DFT results

formula  space group  theory  remark  result
ordered Ba0.5Sr0.5TeO4  R-3, #148  PBEsol  doubtful  hole effective mass m_h* harmonically averaged over directions 3.106 mₑ
LiNa2BN2  I4/mmm, #139  LDA  doubtful  hole effective mass m_h* harmonically averaged over directions 2.411 mₑ
Hf2ZrS4Se2  P3m1, #156  r2SCAN+D3(BJ)  -  hole effective mass m_h* harmonically averaged over directions 0.330 mₑ
Li3GaI4  I4/mmm, #139  LDA  -  hole effective mass m_h* harmonically averaged over directions 0.194 mₑ; VRH shear modulus G 14.56 GPa; Hill-averaged Young's modulus 36.55 GPa; stiffness matrix element C11 54.57 GPa; stiffness matrix element C12 7.43 GPa; stiffness matrix element C13 10.96 GPa
Cd2Mg4S3Se3  P3m1, #156  PBEsol  -  hole effective mass m_h* harmonically averaged over directions 0.417 mₑ; VRH shear modulus G 16.16 GPa; Hill-averaged Young's modulus 43.99 GPa; stiffness matrix element C11 76.74 GPa; stiffness matrix element C12 45.49 GPa
CsRbAgSb  Ama2, #40  PBEsol  -  hole effective mass m_h* harmonically averaged over directions 2.860 mₑ; VRH shear modulus G 6.43 GPa; Hill-averaged Young's modulus 17.03 GPa; Poisson's ratio (Voigt–Reuss–Hill average) 0.325; aggregate compressional wave velocity V_P 2.263 km/s
ordered Cs0.5Na0.5YSe2  P-6m2, #187  r2SCAN  -  hole effective mass m_h* harmonically averaged over directions 0.657 mₑ
CsMg4PAs2  P4/mmm, #123  PBEsol  -  hole effective mass m_h* harmonically averaged over directions 1.040 mₑ; VRH shear modulus G 20.72 GPa; Hill-averaged Young's modulus 50.40 GPa; stiffness matrix element C11 83.04 GPa; stiffness matrix element C12 15.41 GPa
BaGaPO  P3m1, #156  mBEEF  -  hole effective mass m_h* harmonically averaged over directions 0.267 mₑ
CaTaNO2  P4mm, #99  SCAN  doubtful  hole effective mass m_h* harmonically averaged over directions 0.781 mₑ
BaSrSn2S4  P2/m  PBEsol  doubtful  hole effective mass m_h* harmonically averaged over directions 0.458 mₑ
NaHg2GaS4  I-42m  PBEsol  -  hole effective mass m_h* harmonically averaged over directions 0.325 mₑ; VRH shear modulus G 14.32 GPa; Hill-averaged Young's modulus 39.17 GPa; stiffness matrix element C11 70.46 GPa; stiffness matrix element C12 46.91 GPa